DFT results

| Formula | Symmetry | System | Theory | Remark | Result |
|---|---|---|---|---|---|
| Ca2In2S5 | P-3m1 | +0.8% biaxial strain in the (0001) plane | vdW-DF2 | - | energy relative to the unstrained structure 0.840 meV/atom; mean biaxial stress (tension positive) 0.661 GPa |
| ZrSn2S2Se4 | P3m1 | under uniaxial strain of -1.2% in the [0001] direction | DFT (LDA) | - | energy relative to the unstrained structure 0.542 meV/atom; uniaxial stress σ (positive in tension) -0.443 GPa |
| Ti4ZrN4 | I4/m | biaxial ε∥ = -1.5%, (001) plane | GFN1-xTB (tight binding) | - | energy relative to the unstrained structure 3.930 meV/atom; mean biaxial stress (tension positive) -4.291 GPa |
| orthorhombic KNbO3 | - | +2.4% biaxial strain in (001), no Poisson relaxation | MACE-MPA-0 (machine-learned potential) | - | energy relative to the unstrained structure 13.65 meV/atom; mean biaxial stress (tension positive) 6.263 GPa |
| LuCoH6 | R-3m | +2.25% biaxial strain in the (0001) plane | DFT-r2SCAN | - | energy relative to the unstrained structure 4.785 meV/atom; mean biaxial stress (tension positive) 4.729 GPa |
| NaY2AgSe4 | P2/m | under uniaxial strain of -2% in the [010] direction | SevenNet-l3i5 (machine-learned potential) | - | energy relative to the unstrained structure 2.229 meV/atom; uniaxial stress σ (positive in tension) -1.417 GPa |
| NiSbO2 | C2221 | under uniaxial strain of +2% in the [100] direction | MACE-MPA-0 (machine-learned potential) | doubtful: it relaxed to a cell whose proportions differ from the given one's by over 8% | energy relative to the unstrained structure 0.732 meV/atom; uniaxial stress σ (positive in tension) 0.705 GPa |
| As2SSe2 | R-3m | biaxial ε∥ = -1.5%, (0001) plane | vdW-DF-cx | - | energy relative to the unstrained structure 4.071 meV/atom; mean biaxial stress (tension positive) -2.003 GPa |
| GeSi2 | I-4m2 | [001] axis strained by +2.4%, remaining dimensions unchanged | Tersoff (force field) | - | energy relative to the unstrained structure 5.183 meV/atom; uniaxial stress σ (positive in tension) 3.278 GPa |
| BiNbO4 | C2/c | biaxial ε∥ = +2%, (001) plane | DFT-PBEsol | - | energy relative to the unstrained structure 5.176 meV/atom; mean biaxial stress (tension positive) 2.920 GPa |
| MgHgZn2Se4 | P-4m2 | -4.5% biaxial strain in the (001) plane, other dimensions held | WC | - | energy relative to the unstrained structure 44.67 meV/atom; mean biaxial stress (tension positive) -7.037 GPa |
| Ge-III | - | +3% biaxial strain in (001), no Poisson relaxation | LAK | - | energy relative to the unstrained structure 18.83 meV/atom; mean biaxial stress (tension positive) 4.153 GPa |
| GaPOS3 | P1 | under uniaxial strain of -1.2% in the [001] direction | SevenNet-0 (machine-learned potential) | - | energy relative to the unstrained structure 0.261 meV/atom; uniaxial stress σ (positive in tension) -0.319 GPa |
| Hf2ZrS2Se4 | C2/m | biaxial ε∥ = -1%, (001) plane | PET-OMat-S+D3(BJ) (machine-learned potential) | - | energy relative to the unstrained structure 1.201 meV/atom; mean biaxial stress (tension positive) -0.827 GPa |
| RbLiCd3O4 | Cm | under uniaxial strain of -0.5% in the [010] direction | DFT-PBEsol | - | energy relative to the unstrained structure 0.085 meV/atom; uniaxial stress σ (positive in tension) -0.350 GPa |
| half-Heusler VFeSb | - | under uniaxial strain of +0.5% in the [001] direction | PET-OMat-S (machine-learned potential) | - | energy relative to the unstrained structure 0.273 meV/atom; uniaxial stress σ (positive in tension) 1.139 GPa |